Computed values

compound & system & method & remark & result \\
\hline
4-atom Mo cluster on TiN(111), with a full layer of O in the places of the next N, and H on one O in three & energetically best mounded or standing shape & r2SCAN+rVV10 & an idealized termination & shortest Mo-Mo distance in the cluster 2.30 Å; shortest adsorbate–O(surface) distance 1.99 Å; cluster charge by Bader (QTAIM) partitioning 1.28 e; Σm_Hirshfeld over the cluster atoms (spin only) 1.7 μ_B; E_adh, frozen free-cluster reference (positive = bound) 4.06 eV \\
Mo_2 cluster on clean Si-Co-Si-trilayer-terminated CoSi₂(111) & energetically preferred flat adsorption geometry & r2SCAN+rVV10 & the flat form isn't level & shortest Mo-Mo distance in the cluster 2.36 Å; shortest adsorbate–Co(surface) distance 2.36 Å; cluster charge by Bader (QTAIM) partitioning 0.63 e; Σm_Hirshfeld over the cluster atoms (spin only) 0.6 μ_B; E_adh, frozen free-cluster reference (positive = bound) 7.78 eV \\
a 5-atom Mo cluster on α-cristobalite SiO2(101) with 4.9 F per nm² & lowest flat-lying form & r2SCAN+rVV10 & the flat form may be barely stable, or a saddle; its magnetic state differs between methods & shortest Mo-Mo distance in the cluster 2.16 Å; shortest adsorbate–F(surface) distance 2.69 Å; cluster charge by Bader (QTAIM) partitioning 0.22 e; Σm_Hirshfeld over the cluster atoms (spin only) 5.8 μ_B; E_adh, frozen free-cluster reference (positive = bound) 0.77 eV \\
cluster of 5 Mo atoms on adsorbate-free Si(100) in the p(2×2) buckled-dimer reconstruction & energetically preferred flat adsorption geometry & r2SCAN+rVV10 & an atom lies within the surface; the flat form isn't level & shortest Mo-Mo distance in the cluster 2.26 Å; shortest adsorbate–Si(surface) distance 2.34 Å; cluster charge by Bader (QTAIM) partitioning 1.35 e; Σm_Hirshfeld over the cluster atoms (spin only) 0.6 μ_B; E_adh, frozen free-cluster reference (positive = bound) 14.97 eV \\
supported Mo_2 cluster on θ-TaN(0001) terminated by a complete NH layer at the next N positions & energetically best mounded or standing shape & DFT (PBEsol) & an idealized termination & shortest Mo-Mo distance in the cluster 2.15 Å; shortest adsorbate–N(surface) distance 2.02 Å; cluster charge by Bader (QTAIM) partitioning 0.84 e; Σm_Hirshfeld over the cluster atoms (spin only) 2.6 μ_B; E_adh, frozen free-cluster reference (positive = bound) 3.53 eV \\
Mo6 adsorbed on the fluorinated α-Al₂O₃(0001) surface with 15.3 bridging F atoms per nm² & energetically best mounded or standing shape & r2SCAN+rVV10 & - & shortest Mo-Mo distance in the cluster 2.15 Å; shortest adsorbate–F(surface) distance 2.53 Å; cluster charge by Bader (QTAIM) partitioning 0.13 e; Σm_Hirshfeld over the cluster atoms (spin only) 0.0 μ_B; E_adh, frozen free-cluster reference (positive = bound) 0.75 eV \\
5-atom Mo cluster on hydroxylated monoclinic HfO2(-111), with 2.3 terminal OH and 2.3 bridging OH per nm² & energetically preferred flat adsorption geometry & r2SCAN+rVV10 & the flat form isn't level & shortest Mo-Mo distance in the cluster 2.08 Å; shortest adsorbate–O(surface) distance 2.08 Å; cluster charge by Bader (QTAIM) partitioning 0.75 e; Σm_Hirshfeld over the cluster atoms (spin only) 0.0 μ_B; E_adh, frozen free-cluster reference (positive = bound) 6.64 eV \\